Calculated properties

Formula	Symmetry	Case	Method	Remark	μ_Nb in the PAW sphere at defect charge state q = +1 [μ_B]	μ_Nb in the PAW sphere at defect charge state q = 0 [μ_B]	μ_Nb in the PAW sphere at defect charge state q = -1 [μ_B]	μ_Nb in the PAW sphere at defect charge state q = -2 [μ_B]
ordered GeSe₀.₂₅S₀.₇₅	#2	niobium on the germanium site (Nb_{Ge}), an ordered alloy, on the 2i site with 3 S neighbours at a mean 2.44 Å	r2SCAN+rVV10	the spin is unsure	1.36	1.73	1.33	0.74